First-principles data

compound, space group, case, method, remark, charge-state transition level (2+/0) referenced to the VBM [eV], ∂(ε(+2/0) − E_VBM)/∂P [meV/GPa], pressure derivative of the (+2/0) level depth below the conduction-band minimum [meV/GPa]
diamond cubic silicon, "Fd-3m, No. 227", "F–Bi complex (F_i–Bi_Si), most stable geometry for each charge state", r²SCAN, the pair may not be bound; one charge would lose its carrier to a band, -0.11, -19, 1